Task: estimate the Boltzmann equation in r2SCAN result for ilmenite-type MgGeO3 in R-3 (temperature: 300).
Answer: directionally averaged lattice thermal conductivity κL at 300 K from the r2SCAN phonon BTE 16.97 W/m·K, κ_lat along the lowest-conductivity axis (T = 300 K, r²SCAN) 14.66 W/m·K, ratio of largest to smallest principal lattice thermal conductivity at 300 K from the phonon Boltzmann equation at the r²SCAN level 1.24, mean relative phonon linewidth at 300 K (BTE, r2SCAN) 1.16 % and proportion of κL due to wave-like phonon tunnelling at 300 K (Boltzmann equation, r2SCAN) 2.15 %

Task: estimate the Boltzmann equation in r2SCAN result for wurtzite-stannite Ag2GeHgS4 (temperature: 300).
Answer: directionally averaged lattice thermal conductivity κL at 300 K from the r2SCAN phonon BTE 0.38 W/m·K, κ_lat along the lowest-conductivity axis (T = 300 K, r²SCAN) 0.316 W/m·K, ratio of largest to smallest principal lattice thermal conductivity at 300 K from the phonon Boltzmann equation at the r²SCAN level 1.42, mean relative phonon linewidth at 300 K (BTE, r2SCAN) 7.77 % and proportion of κL due to wave-like phonon tunnelling at 300 K (Boltzmann equation, r2SCAN) 38.71 %